r2SCAN+rVV10 predicts that the band of the symmetric C-H stretch of CH3 bonded to Si (3 modes per cell) at the reacting site before the step O-SiMe3* + SiH2(NEt2)2 → O-SiH2(NEt2)* + SiMe3(NEt2) (earlier: SiMe3(NMe2) binds at O-H and loses NMe2 as HNMe2) on α-cristobalite SiO2(101) with 4.9 single silanols per nm² (1.6 nm² cell) (remark: such values missed their lab check in r2SCAN+rVV10) has an intensity-weighted band center in the harmonic approximation of 3008 cm⁻¹, an anharmonic frequency (Morse estimate) of 2882 cm⁻¹ and a harmonic wavenumber after deuteration (H → D) of 2162 cm⁻¹. HSE06 on r2SCAN geometries gives an O atom (bonded to 3 In and 1 Zn; 3.66 Å from the defect) at an O vacancy holding one H (charge -1; as H on metal; the missing O was bonded to 2 In and 2 Zn; nearest metals Zn at 1.9 Å, In at 2.2 Å, In at 2.3 Å, Zn at 2.3 Å and Zn at 3.0 Å) in amorphous In-Ga-Zn oxide (In:Ga:Zn = 3:1:1) (remark: such values missed their lab check; a learned potential made the glass; it may ionize in a larger cell; metals trap two of the electrons, and in HSE06 such forms are almost never as stable as charge +1; the sign means little, as η is near 1) a C_Q(¹⁷O) of -2.04 MHz. optB88-vdW on rev-vdW-DF2 geometries gives an ordered monolayer of the phosphonic acid C11H25O4P (R-PO(OH)2 → RPO3H* + ½ H2, R = 11-hydroxyundecyl) on bare Pt(111) substrate (5 molecules/nm², 1 per cell) (remark: not checked against measurements; includes a rearrangement of the surface) a reaction energy per molecule relative to the uncoated surface and gas-phase molecules (negative = favorable) of -2.28 eV. rev-vdW-DF2 gives a bilayer of α-In2Se3-type In2S3 (fourfold side up) on α-In2Se3-type In2S3 (fourfold side down) sliding from AbBcA BcAaB to AbBcA CaBbC stacking (stacking written from the bottom layer up, anion sites capitalized) (remark: not checked against measurements; this method probably binds layers somewhat too strongly) an interlayer binding energy (in AbBcA BcAaB stacking) of 17.00 meV/Å². PBEsol on r2SCAN geometries gives cobalt interstitial in amorphous GeO2 (charge: 0, configurational average over supercells) (remark: not checked against measurements; a learned potential made the glass; charge or spin leaves the guest in some cells) an Em for migration 10 Å away from the lowest-energy site of 2.23 eV. r2SCAN+rVV10 predicts that silver atom replacing molybdenum in a free-standing 2H-MoSe2 monolayer (remark: not checked against measurements) has a formation energy of the uncharged defect relative to face-centred cubic silver and body-centred cubic molybdenum of 5.60 eV. LAK on r2SCAN geometries gives an O atom (bonded to 1 In and 3 Zn; 2.63 Å from the defect) at an O vacancy holding one H (charge -1; as H on metal; the missing O was bonded to 1 In and 3 Zn; nearest metals Zn at 1.9 Å, Zn at 2.1 Å, In at 2.3 Å, Zn at 2.4 Å and Zn at 2.8 Å) in amorphous In-Zn-O with In:Zn = 1:2 (remark: such values missed their lab check; a learned potential made the glass; it may ionize in a larger cell; metals trap two of the electrons, and in HSE06 such forms are almost never as stable as charge +1; the sign means little, as η is near 1) a C_Q(¹⁷O) of -1.46 MHz. harmonic transition-state theory on r2SCAN+rVV10//rev-vdW-DF2 gives the reaction AlH3(N(CH3)3)* → AlH3* + N(CH3)3* on Al-terminated γ-TiAl(110) precovered with 6.6 I per nm² (lateral cell area: 1.37 nm²) (remark: the same calculation in rev-vdW-DF2 missed its lab check on clean surfaces' barriers; the surface itself rearranges; the layer rearranges into a higher form than its reference, and a lower one may exist; may include a further rebuilding of the surface; any barrier to entering the layer is left out; no saddle, and the path may rise further; the slab's lower magnetic state isn't used; may be too fast, as any rise to the separated fragments isn't counted) a log10(sr) at 300 °C, with sr the reactive sticking coefficient without blocking by the layer of -3.4.